compound, space group, functional, result
Sc₄CoZnAlGa, R3m, PBEsol+DMFT, largest persistent d-electron local moment in the paramagnet 0.781 μ_B; maximum equal-time d-shell moment 1.610 μ_B; mass enhancement factor 1.695
carbon disulfide, P4₂/mnm, M08-SO, theoretical minimum direct band gap 6.195 eV
trinickel phosphide, I4̄, DFT (PBEsol), density of states within about 0.4 eV of the Fermi energy 0.647 states/eV per atom
Ga₂F₃, C2/m, AM05, effective mass of electrons 0.73 m0